Simulation summary

Si, chromium–tin complex (Cr_i–Sn_Si), charge +1, spin 5/2, about C2v symmetry, nucleus: Sn with 4 Si at 2.52 to 2.61 Å and 1 Cr at 2.84 Å, part of the defect, 2.84 Å from the atom with the most spin / PBEsol on HSE06 geometries (remark: the isotropic part lacks core polarization) / a_iso(¹¹⁹Sn): 19.9 MHz / ¹¹⁹Sn dipolar hyperfine coupling T (A∥ = a_iso + 2T): -17.1 MHz
rutile SnO2 (P42/mnm), C on O's site, charge +3, spin 1/2, about C1 symmetry, nucleus: Sn with 4 O at 1.96 to 2.12 Å and 1 C at 2.18 Å, 2.18 Å from the atom with the most spin / r²SCAN on HSE06 geometries (remark: this charge is never the stable one; a lower, rearranged state exists; the isotropic part lacks core polarization) / a_iso(¹¹⁹Sn): -2830 MHz / ¹¹⁹Sn dipolar hyperfine coupling T (A∥ = a_iso + 2T): -75.4 MHz
zincblende SiGe (F-43m), vacancy–tin complex (Va_Si–Sn_Ge), an ordered alloy, charge +1, spin 1/2, about Cs symmetry, nucleus: Sn with 3 Si at 2.68 to 2.71 Å, part of the defect, 3.21 Å from the atom with the most spin / HSE06 (remark: sensitive to the k-mesh; rough, as it's sensitive to the k-mesh; the isotropic part lacks core polarization) / a_iso(¹¹⁹Sn): 213 MHz / ¹¹⁹Sn dipolar hyperfine coupling T (A∥ = a_iso + 2T): 13.3 MHz